DFT (PBEsol) run on Cd2SSe in I212121, orthorhombic, +2% biaxial strain in the (001) plane finished: reciprocal of the direction-averaged inverse hole effective mass = 0.184 mₑ, total energy per atom referenced to zero strain = 2.659 meV/atom, ⟨σ_∥⟩ (tension positive) = 0.848 GPa
optB88-vdW run on Bi4Ti3O12 in C2/m, monoclinic finished: reciprocal of the direction-averaged inverse hole effective mass = 1.627 mₑ
mBJ run on MgCdZn4O6 in P2/m, monoclinic (remark: doubtful) finished: reciprocal of the direction-averaged inverse hole effective mass = 0.887 mₑ
r2SCAN meta-GGA run on Ti4PdPt3Sn4 in P-43m, cubic finished: reciprocal of the direction-averaged inverse hole effective mass = 0.734 mₑ
DFT (PBEsol) run on 4H-ZnS in P63mc, hexagonal, +1.6% biaxial strain in the (10-10) plane finished: reciprocal of the direction-averaged inverse hole effective mass = 0.407 mₑ, total energy per atom referenced to zero strain = 3.644 meV/atom, ⟨σ_∥⟩ (tension positive) = 2.087 GPa [experiment: unstrained ZnS (phase not stated): hole mass = 0.59 m_e]
DFT-LDA run on AlN in P63/mmc finished: reciprocal of the direction-averaged inverse hole effective mass = 1.911 mₑ
DFT (PBE) run on Mg2CdHgTe4 in Cm, -1% biaxial strain in the (010) plane finished: reciprocal of the direction-averaged inverse hole effective mass = 0.261 mₑ, total energy per atom referenced to zero strain = 1.330 meV/atom, ⟨σ_∥⟩ (tension positive) = -0.570 GPa
DFT (PBEsol) run on CsKCl2 in Cmcm, orthorhombic finished: reciprocal of the direction-averaged inverse hole effective mass = 2.214 mₑ
DFT (PBEsol) run on ZrSiC2 in P63mc, hexagonal finished: reciprocal of the direction-averaged inverse hole effective mass = 0.204 mₑ
DFT-LDA run on CaAl2HfO6 in Imm2, orthorhombic finished: reciprocal of the direction-averaged inverse hole effective mass = 1.142 mₑ
DFT (PBEsol) run on ScGaAl2N4 in Cm, monoclinic finished: reciprocal of the direction-averaged inverse hole effective mass = 1.632 mₑ
DFT (PBE) run on Zn5Se2Te3 in I-4m2, tetragonal finished: reciprocal of the direction-averaged inverse hole effective mass = 0.183 mₑ
DFT-LDA run on ZnV2O6 in C2, monoclinic (remark: doubtful: this method may have relaxed the cell to another structure than the given one) finished: reciprocal of the direction-averaged inverse hole effective mass = 2.224 mₑ
DFT (PBE) run on Cd5S3Se2 in Cm, monoclinic, -1.5% biaxial strain in the (001) plane finished: reciprocal of the direction-averaged inverse hole effective mass = 0.232 mₑ, total energy per atom referenced to zero strain = 2.320 meV/atom, ⟨σ_∥⟩ (tension positive) = -0.908 GPa
SCAN run on MgGeN2 in R-3m finished: reciprocal of the direction-averaged inverse hole effective mass = 0.679 mₑ
DFT-LDA run on GaAl2N3 in P3m1, trigonal, -3% biaxial strain in the (0001) plane, other dimensions held finished: reciprocal of the direction-averaged inverse hole effective mass = 0.694 mₑ
PBE+D3(BJ) run on BiNbCl8 in C2/m, monoclinic (remark: doubtful) finished: reciprocal of the direction-averaged inverse hole effective mass = 0.546 mₑ
PW91 run on Sn3SiO8 in R-3, rhombohedral finished: reciprocal of the direction-averaged inverse hole effective mass = 2.953 mₑ
DFT (PBEsol) run on Li2In2SeS3 in C2, monoclinic finished: reciprocal of the direction-averaged inverse hole effective mass = 0.547 mₑ, polycrystalline shear modulus in the Voigt-Reuss-Hill approximation = 15.50 GPa, modulus of elasticity (Hill average) = 40.90 GPa, ν_H = 0.320, polycrystalline longitudinal elastic wave velocity v_l = 3.951 km s⁻¹
DFT (PBE) run on perovskite BaZrS3 in Pnma, orthorhombic, +3% biaxial strain in the (010) plane, other dimensions held (remark: doubtful) finished: reciprocal of the direction-averaged inverse hole effective mass = 0.390 mₑ
DFT-LDA run on In2SeS in P-6m2, hexagonal finished: reciprocal of the direction-averaged inverse hole effective mass = 0.121 mₑ
DFT (PBE) run on HfGeSi2O8 in P2/m, monoclinic finished: reciprocal of the direction-averaged inverse hole effective mass = 1.578 mₑ
DFT (PBEsol) run on W2MoTe2SSe3, atomically thin sheet, -0.75% biaxial strain in its plane finished: reciprocal of the direction-averaged inverse hole effective mass = 0.536 mₑ
r2SCAN meta-GGA run on HfSSe, sheet, +0.8% uniaxial strain along a shortest lattice vector finished: reciprocal of the direction-averaged inverse hole effective mass = 0.217 mₑ